fully strained AlAs epilayer on GaAs(001), mean line of the regular Ga atoms inside the GaAs in a stack
functional: r2SCAN ΔSCF on HSE06 geometries
remark: one small model of the interface
offset of the GaAs-VBM-referenced Ga 2p binding energy from the vacuum-referenced value for GaCl$_{3}$ vapor: -9.43 eV